Simulation summary

Calculations on cubic MgAuIn in F-43m, no. 216 with DFT-HSE06 yield a density of states N(E) averaged over approximately EF ± 0.2 eV of 0.349 states/eV per atom, a mean Fermi velocity ⟨vF⟩ of 12.24 10⁵ m/s, a G_VRH of 20.84 GPa, an E_VRH of 56.80 GPa, an elastic stiffness constant C11 of 95.62 GPa and an elastic stiffness constant C12 of 55.83 GPa.